Calculated properties

Calculations on hexagonal Pt2YSrAs2 (P6_3/mmc) with r²SCAN yield a formation energy per atom of -1.28 eV atom⁻¹.
Calculations on La3Bi (Pm-3m) with PBEsol with the coupling to phonons yield an electronic heat capacity coefficient γ_el of 21.11 mJ/(mol K²).